r²SCAN on HSE06 geometries gives Mg on Si's site next to O on N's site in beta-Si3N4 (P63/m) (charge 0, spin 1/2, on the N site with 3 Si at a mean 1.74 Å, about C1 symmetry, nucleus: N with 2 Si at 1.74 Å and 1 Mg at 2.00 Å, with the most spin) a quadrupolar coupling constant CQ for nitrogen-14 of 4.40 MHz and a ∫(ρ↑ − ρ↓) dV over the atom's Voronoi cell of 0.681 electrons.